(1 1 0) LaY5Al4 surface (P4/mmm, No. 123), film thickness 10.0 Å
functional: DFT (PBEsol)
remark: doubtful
DOS within ~0.2 eV of E_F: 0.790 states/eV per atom

LuTeH (P-6m2, No. 187)
functional: DFT (r2SCAN)
reciprocal of the direction-averaged inverse hole effective mass: 0.192 m₀

MnRh2Pd6 (C2/m, No. 12)
functional: DFT (r2SCAN)
remark: not the ground state
a-axis length: 11.62 Å
cell length b: 3.884 Å
cell length c: 6.146 Å
ρ_calc: 11.34 g/cm^3
average nearest-neighbor distance: 2.699 Å
β (conventional cell): 108.2 degrees

Ga8N3P3Sb2 (Cm, No. 8), Fe-on-Ga substitution (site 3 of 8), doped with 12.5% iron
functional: DFT (r2SCAN)
DOS within ~0.4 eV of E_F: 0.115 states/eV per atom
spin polarization around the Fermi energy: -28.75 %
net magnetic moment of the simulation cell (spin only): 3.773 Bohr magnetons
maximum local spin moment: 3.179 Bohr magnetons

CrRh8, (100) surface slab, ~8 Å thick ({110} of the parent cubic lattice), outermost Rh replaced by Co
functional: DFT-LDA
remark: doubtful
work function Φ: 4.48 eV

(0 1 0) Ga5Ge surface (Cmmm, No. 65), film thickness 11.9 Å
functional: DFT-LDA
remark: doubtful: it includes the strain energy of another functional's geometry
surface formation energy: 0.81 J m⁻²

spinel CdRh2O4, neutral Rh vacancy, 28 atoms per supercell
functional: DFT (r2SCAN)
net magnetic moment of the simulation cell (spin only): 1 Bohr magnetons
maximum local spin moment: 0.353 Bohr magnetons

SrCa3Zn (Cm, No. 8)
functional: DFT (r2SCAN)
DOS within ~0.2 eV of E_F: 1.142 states/eV per atom